{"compound": "zinc-blende GaP", "space_group": "F-43m", "system": "interstitial F, charge -1, no free-carrier scattering, 1e20 defects/cm³, 300 K, relaxation-time approximation", "method": "HSE06 (partly with r²SCAN force constants) + T-matrix and Boltzmann transport", "remark": "the same calculation in r2SCAN missed its lab check on dopants that give free carriers; the defect's scattering is probably a little low", "vibrational frequency below which modes carry 50% of the phonon heat flux [THz]": 1.6, "MFP at the 50% point of the phonon thermal conductivity accumulation function [nm]": 640}
{"compound": "Pt-site Co in free-standing 1T-PtS2 single layer", "method": "r²SCAN+rVV10 + spin-orbit coupling", "remark": "such values missed their lab check", "(+/0) thermodynamic transition level above the valence band edge [eV]": -0.39, "(+/0) thermodynamic transition level below the conduction band edge [eV]": 2.41, "position of the +1/0 defect transition level relative to E_vac [eV]": -6.99, "(0/-) thermodynamic transition level above the valence band edge [eV]": 0.88, "(0/-) thermodynamic transition level below the conduction band edge [eV]": 1.14, "position of the 0/-1 defect transition level relative to E_vac [eV]": -5.72}
{"compound": "aqueous-phase [In(HO2)2(H2O)5]+", "system": "capped octahedral, singlet, ligand bound by 2 O, protonated at O ×2; ligand, in any protonation state: peroxide", "method": "ωB97M-V/SMD//B3LYP-D4 with no outer waters", "IAO charge on In [e]": 1.58, "average IAO charge per HO2 ligand [e]": -0.61, "IAO group charge averaged over the water ligands [e]": 0.13, "partial charge on the most positive H atom from intrinsic atomic orbital analysis [e]": 0.438}
{"compound": "cubic diamond (C)", "system": "substitutional H dopant", "method": "DD-RSH-CAM", "remark": "this method missed its lab check on levels", "ZPL (e⁻ capture at q = 0) [eV]": 3.00, "reorganisation energy λ for electron capture by a centre of charge 0 [eV]": 0.12, "avg. phonon energy (e⁻ capture at q = 0) [meV]": 120, "lower bound on the HR factor for electron capture at charge 0": 1.0, "classical barrier for electron capture by multiphonon emission at a center of charge 0 [eV]": 17.40, "peak photon energy emitted if electron capture by the 0 charge state is radiative [eV]": 2.88}
{"compound": "amorphous Si2N2O with 1.7 NH2, 3.4 OH and 3.4 NH per nm²", "system": "reaction O-H* + MoF6 → O-MoF5* + HF, 1.18 nm² cell, gas at 10 Pa", "method": "transition-state theory on r²SCAN+rVV10", "remark": "not checked against measurements; its edge-sharing tetrahedra may be unusually reactive; one patch of a glass that a learned potential made; the slab has a lower form", "Arrhenius activation energy of the gaseous product's desorption step, 250 °C [eV]": 0.55, "base-10 logarithm of the Arrhenius A factor for release of the gaseous product from the surface, in s⁻¹, at 250 °C": 15.9, "log10 of the first-order rate constant for desorption of the gaseous product in s⁻¹ at 250 °C": 10.5}
{"compound": "S(O)2(OH)(OOH) + Si(OH)3(CH2SiH3) → H2SO4 + Si(OH)3(OCH2SiH3) (in water)", "system": "pure water as a continuum only, non-dissociated solutes at 1 mol/L", "method": "DLPNO-CCSD(T)/CBS//B3LYP-D4 plus ωB97M-V/SMD solvation", "remark": "checked against only a few measurements", "free energy of reaction ΔGr (T = 25 °C) [kJ mol⁻¹]": -334.9}
{"compound": "bare (111) face of copper", "system": "reaction CHO2* → H* + CO2 at a full inhibitor layer of HCOOH (bound by HCOOH → CHO2* + ½ H2; 6.7 per nm²), cell footprint 1.48 nm²", "method": "transition-state theory on r²SCAN+rVV10", "remark": "this method missed its lab check on layers' densities and losses; other bonds change too", "Arrhenius activation energy of the gaseous product's desorption step, 250 °C [eV]": 0.40, "base-10 logarithm of the Arrhenius A factor for release of the gaseous product from the surface, in s⁻¹, at 250 °C": 14.9, "log10 of the first-order rate constant for desorption of the gaseous product in s⁻¹ at 250 °C": 11.0}
{"compound": "corundum (Al2O3)", "system": "vacancy on the Al sublattice, charge 0, spin 3/2, about C3 symmetry, nucleus: O with 3 Al at 1.76 to 1.86 Å, 2.81 Å from the atom with the most spin, mean of 3 alike", "method": "HSE06", "remark": "the ground state is unsure", "p contribution to the site's PAW-sphere spin magnetisation [electrons]": 0.026}
{"compound": "(010) YF3", "system": "reaction Y* + 3 F* + 2 C2H6(g) → Y vacancy + YF(C2H5)2(g) + 2 HF(g) at a top Y atom (originally bonded to 8 F), simulation cell with a 1.66 nm² cross-section parallel to the surface", "method": "rev-vdW-DF2//r²SCAN+rVV10", "remark": "r2SCAN+rVV10 missed its lab check on which materials etch", "overall reaction energy per removed atom [eV]": 10.93}
{"compound": "clean C54-TiSi2(001)", "system": "Cl atom (bonded to Ta) of intact adsorbed TaCl5, coverage = 0.64/nm2", "method": "PBEsol ΔSCF on r²SCAN+rVV10 geometries", "remark": "not checked against measurements; the thin slab distorts; the surface is metastable, as it has a lower form; at best metastable, as a reacted form is lower; a charge-transfer final state, so the main line may lie higher", "Cl 2p3/2 core-electron binding energy (CEBE) shift vs. isolated TaCl5 (Cl attached to Ta, 2.27 Å from the adjacent heavy atom), with the work function of the surface without adsorbate added [eV]": -4.89}
{"compound": "bare (110) face of tungsten", "system": "tetrakis(ethylmethylamido)hafnium adsorbed, cell footprint 1.13 nm²", "method": "transition-state theory on rev-vdW-DF2//r²SCAN+rVV10", "remark": "this method missed its lab check on desorption; crowded by its periodic images", "Arrhenius activation energy of molecular desorption at 250 °C [eV]": 3.23, "base-10 logarithm of the rate constant for desorption of the intact molecule in s⁻¹ at 150 °C": -14.5, "base-10 logarithm of the rate constant for desorption of the intact molecule in s⁻¹ at 250 °C": -7.1, "base-10 logarithm of the rate constant for desorption of the intact molecule in s⁻¹ at 350 °C": -2.2, "base-10 logarithm of the rate constant for desorption of the intact molecule in s⁻¹ at 450 °C": 1.4}
{"compound": "gaseous MoCl5(NHMe)", "system": "name: pentachloro(methylamido)molybdenum", "method": "ωB97M-V without VV10//ωB97X-D3(BJ)", "remark": "not checked against measurements", "isotropic static electronic polarizability [Å3]": 23.3}
{"compound": "amorphous In-Ga-Zn oxide (In:Ga:Zn = 2:1:1)", "system": "O atom (bonded to 3 In and 1 Zn; 3.62 Å from the defect) at an O vacancy (charge +2; the missing O was bonded to 1 In, 1 Ga and 1 Zn; nearest metals Ga at 2.1 Å, Zn at 2.1 Å, In at 2.3 Å, In at 3.7 Å and In at 3.8 Å)", "method": "r2SCAN", "remark": "not checked against measurements; a learned potential made the glass; without the cell's charged background, about 0.2 eV higher per unit of positive charge; with the core hole its sign may differ", "initial-state O 1s core-level binding energy shift relative to the O average in the defect-free film [eV]": 0.64, "O 1s binding energy shift without final-state effects, relative to the same atom in the absence of the defect [eV]": 0.12}
{"compound": "an adlayer of CN on Al/Ni-terminated NiAl(110)", "system": "0.94 nm² cell", "method": "optB88-vdW//rev-vdW-DF2", "remark": "not checked against measurements; at best metastable in rev-vdW-DF2; lies above a mixture of thinner and denser layers in rev-vdW-DF2; may be far too high, as forms that rebuild the surface were set aside", "coverage-dependent average formation energy per adsorbate, θ = 11.7 nm⁻², relative to CH4, NH3 and H2 in the gas phase [eV]": 3.03}
{"compound": "B1-phase GaN with Li occupying 4.17% and Zr occupying 8.33% of cation sites", "system": "no applied stress, one SQS realization with cell contents Ga42Zr4Li2N48", "method": "HSE06 on r²SCAN+rVV10 geometries", "remark": "this method missed its lab check", "calculated Eg (counting any defect levels) [eV]": 2.34}
{"compound": "α-cristobalite SiO2(101) with 4.9 Q³ silanols/nm²", "system": "C atom (bonded to 3 H and C; 1.4 Å above the adsorbate-free surface's top heavy atom; one of 2 alike) of intact adsorbed InEt3, coverage = 0.61/nm2", "method": "r²SCAN ΔSCF on r²SCAN+rVV10 geometries", "remark": "its lab check passed, but had no case like this", "EB(C 1s) (adsorbate-free surface E_vac = 0, calibrated to one experimental line) [eV]": 289.36}
{"compound": "Mg segregated at the Σ5 (210)[001] symmetric tilt grain boundary in fcc Rh", "system": "most stable solute configuration, Γ = 1/0.81 atoms/nm²", "method": "r2SCAN", "shortest Mg–Rh interatomic distance involving the solute [Å]": 2.81, "net Bader charge of the Mg solute [e]": 1.61, "Voronoi cell volume of the Mg solute [Å3]": 16.7}
{"compound": "unpassivated germanium (100) in the p(2×2) tilted-dimer structure", "system": "O atom (bonded to 3 Ge of the surface) of reacted O3 (split into O (on Ge) and O2 (on Ge)), coverage = 0.78/nm2", "method": "r²SCAN+rVV10", "remark": "other products may be lower", "shortest adsorbate–surface O–Ge distance [Å]": 1.88, "length of the longest bond from oxygen to surface germanium [Å]": 1.95, "z − z(top heavy atom of the adsorbate-free surface) [Å]": -2.0}
{"compound": "amorphous InGaZnO4 (cooled at 270 K/ps)", "system": "Ga atom (bonded to 4 O; 3.81 Å from the defect) at interstitial H (charge -1; as H on metal; nearest metals Zn at 1.7 Å, In at 1.9 Å, Ga at 2.9 Å, In at 3.1 Å and Ga at 3.5 Å)", "method": "LAK on r²SCAN geometries", "remark": "such values missed their lab check; a learned potential made the glass; usually not the lowest form at this charge; includes a lasting rearrangement of the glass", "C_Q (e²qQ/h) of ⁷¹Ga [MHz]": -17.8}
{"compound": "B4C", "space_group": "Cm", "system": "interstitial N atom", "method": "r²SCAN with HSE06 band edges", "remark": "a lower state may be missing; such peaks were too low in GaN", "peak photon energy emitted if electron capture by the 0 charge state is radiative [eV]": 2.28}
{"compound": "gas-phase abstraction from InF3 by CH3 to form InF2 and CH3F", "method": "CCSD(T)//ωB97X-D3(BJ)", "reaction enthalpy ΔHr (298 K) [kJ mol⁻¹]": -23.9}
{"compound": "Mo", "space_group": "Im-3m", "system": "Al randomly substituted for Mo, N_defects/N_sites = 12.0/100, static ions, directional average", "method": "PBEsol + Kubo-Greenwood", "remark": "not checked against measurements", "residual (zero-temperature) resistivity [uOhm cm]": 78.1, "residual electrical resistivity normalized by defect concentration [μΩ cm per % of sites]": 6.5}
{"compound": "RuSi", "space_group": "Pm-3m", "system": "C bound to the Ru vacancy, carbon with 2 Si and 3 Ru in its coordination shell", "method": "r2SCAN", "remark": "not checked against measurements", "interstitial C–vacancy binding energy without zero-point correction (positive = attractive) [eV]": 1.02, "ZPE-corrected binding energy of interstitial carbon to the vacancy (positive for attraction) [eV]": 1.02}
{"compound": "bare Ru(0001) versus bare amorphous Al2O3", "system": "initial uptake of bis(ethylcyclopentadienyl)ruthenium with no inhibitor, under 10 Pa of precursor", "method": "transition-state theory on optB88-vdW//r²SCAN+rVV10 (no better than guessing on published processes)", "remark": "r2SCAN+rVV10 missed its lab check on sticking probabilities; first steps on ideal surfaces, not a film's selectivity; one patch of a glass that a learned potential made; this approach missed its lab check on selectivity; uptake on Ru(0001) may be too high; uptake on bare Al2O3 may be too high", "log10 of the uptake rate on Ru(0001) over that on bare Al2O3 (150 °C)": 0.0}
{"compound": "gas-phase abstraction from YCl3 by SiH3 to form YCl2 and SiH3Cl", "method": "ωB97X-D3(BJ)", "Hirshfeld charge of Y in the first product [e]": 0.60, "length of the new silicon–chlorine bond in the second reaction product [Å]": 2.05, "MBO of the newly formed Si–Cl bond in product 2": 1.13, "Si Hirshfeld charge (product 2) [e]": 0.34}
{"compound": "gas-phase dissociation MoCl3(OMe) → MoCl3 + OCH3", "method": "CCSD(T)//ωB97X-D3(BJ)", "remark": "not checked against measurements", "BDE at 0 K [eV]": 3.35}
{"compound": "gaseous SnCl2Br2⁻", "system": "doublet, anion of: dibromodichlorotin", "method": "ωB97X-D3(BJ)", "zero-point energy [eV]": 0.086, "lowest harmonic wavenumber ν̃_min [cm⁻¹]": 37, "highest harmonic vibrational frequency [cm⁻¹]": 328}
{"compound": "gas-phase DEA pathway from ZrCl(OH) to the fragment anion OH⁻ and its neutral counterpart ZrCl", "method": "B2GP-PLYP-D3(BJ)//ωB97X-D3(BJ)", "remark": "not checked against measurements; a ground state's spin is unsure", "reaction threshold energy from thermochemistry at 0 K [eV]": 4.05}
{"compound": "GaN(0001) (initially 0.75 ML OH + 0.25 ML H2O filling the Ga top sites) with 1.0 F atoms per nm² in place of OH", "system": "simulation cell with a 1.05 nm² cross-section parallel to the surface", "method": "rev-vdW-DF2//r²SCAN+rVV10", "remark": "the polar slab has an unscreened field; the starting surface has a lower form", "vacuum-level shift ΔE_vac from the unmodified surface, with the slab-interior potential as reference [eV]": 0.16}
{"compound": "amorphous In-Ga-Zn oxide (In:Ga:Zn = 3:1:1)", "system": "In atom (bonded to 5 O at 2.07 to 2.20 Å), defect-free, quenched sample 1", "method": "r²SCAN with semicore states", "remark": "such values missed their lab check, which had only other elements; a learned potential made the glass", "¹¹⁵In NQCC (C_Q) [MHz]": 219}
{"compound": "In-Ga-Zn oxide (amorphous, 2:2:1 metal atomic ratio)", "system": "O atom (bonded to 2 In and 1 Ga; 3.35 Å from the defect) at interstitial H (charge +1; as a hydroxyl; nearest metals Ga at 2.3 Å, Ga at 2.4 Å, Ga at 2.6 Å, Zn at 2.7 Å and In at 2.7 Å)", "method": "HSE06 on r²SCAN geometries", "remark": "such values missed their lab check; a learned potential made the glass", "¹⁷O NMR quadrupolar coupling parameter C_Q [MHz]": 5.01}
{"compound": "4H-SiC", "system": "interstitial B atom, 4H, q = +1, without phonon-carrier scattering, n_def = 1×10²⁰ cm⁻³", "method": "PBEsol (partly with r²SCAN force constants) + T-matrix and Boltzmann transport", "remark": "the same calculation in r2SCAN missed its lab check on dopants that give free carriers; the defect's scattering is probably a little low; from a small supercell, whose images affect the defect strongly", "mean phonon scattering rate at 2 THz due solely to defect-induced IFC changes [ns⁻¹]": 0.062, "mean phonon scattering rate at 3 THz due solely to defect-induced IFC changes [ns⁻¹]": 0.40, "mean phonon scattering rate at 4 THz due solely to defect-induced IFC changes [ns⁻¹]": 1.9, "mean phonon scattering rate at 6 THz due solely to defect-induced IFC changes [ns⁻¹]": 52, "mean phonon scattering rate at 8 THz due solely to defect-induced IFC changes [ns⁻¹]": 94, "mean phonon scattering rate at 12 THz due solely to defect-induced IFC changes [ns⁻¹]": 78}